Calculated properties

r²SCAN+U gives Sr2Pb2HoCu3O8 (P21/c) a formation energy of -2.0 eV/atom.
r²SCAN predicts that Ta2FeB2 (Cmmm) has a formation energy of -0.7 eV/atom.
r²SCAN gives YMgCo2Ge2 (P-3m1) a formation energy of -0.4 eV/atom.
r²SCAN gives TiMn12 (P-4m2) a formation energy of 0.1 eV/atom.
r²SCAN gives BaSn5 (Immm) a formation energy of -0.3 eV/atom.
r²SCAN gives Hf3Ru2 (P4/mmm) a formation energy of -0.7 eV/atom.
r²SCAN predicts that Ba2ZrTiS6 (R-3m) has a formation energy of -2.0 eV/atom.
r²SCAN+rVV10 predicts that Mg3InBi (P-1) has a formation energy of -0.1 eV/atom.